Crystal, Symmetry, Method, Bulk modulus K [GPa]
SrAg2S2, P-3m1, r2SCAN meta-GGA, 61